Crystal	Symmetry	System	Method	Remark	Result
tetragonal CaGa2SiN4	I-42m, tetragonal	-	DFT-HSE06	-	theoretical widest gap in the density of states around E_F 3.127 eV; theoretical occupied-unoccupied gap 3.127 eV
MnFeIrAl	R3m	Zn substituting for Ir, 1 in 8	DFT-PBEsol	doubtful	average DOS within approximately ±0.4 eV of the Fermi level 0.681 states/eV per atom; spin polarisation in the vicinity of the Fermi level -0.07 %; net spin magnetic moment per cell 1.433 μ_B; largest atomic spin magnetic moment 2.793 μ_B
orthorhombic CaZn2GaAl	Imm2, orthorhombic	-	MACE-MPA-0 (machine-learned potential)	-	enthalpy of formation -0.33 eV atom⁻¹
orthorhombic Cu3NiO4	Fmmm, orthorhombic	-	rev-vdW-DF2	doubtful: it includes the strain energy of another functional's geometry	mixing enthalpy with respect to P42/mmc CuO and P42/mmc NiO 1.941 meV atom⁻¹
Zr5Te4	I4/m	(001) surface, 7.6 Å film	DFT-HSE06	-	average DOS within approximately ±0.2 eV of the Fermi level 0.667 states/eV per atom
β-MoB	Cmcm, orthorhombic	(100) facet, 9.4 Å thick film	DFT-r2SCAN	-	nearest-neighbor distance averaged over all atoms 2.046 Å; film thickness (nucleus to nucleus) 7.805 Å; minimum nearest-neighbour distance 1.775 Å
cubic LiTiRhPb	F-43m, cubic	-	ωB97X	-	median energy of optical transitions 7.555 eV
tetragonal BaIrNiSi2	I-4m2, tetragonal	-	r²SCAN+rVV10	-	volume per atom 19.8 A^3/atom
rhombohedral ordered Ga0.4Al0.6P	R3m, rhombohedral	-	DFT-HSE06	-	volume per atom 20.4 A^3/atom
LaYAu8Ag4	P4/mmm	-	DFT-r2SCAN	-	enthalpy of formation -0.45 eV atom⁻¹
tetragonal Ti2CrZn	P4/mmm, tetragonal	(110) facet, 4.3 Å thick film	DFT-r2SCAN	-	surface energy γ 2.13 J m-2
hexagonal TiNbGe	P-62m, hexagonal	neutral germanium vacancy (V_Ge) (9-fold site), 27-atom simulation cell	DFT-HSE06	-	average DOS within approximately ±0.4 eV of the Fermi level 0.401 states/eV per atom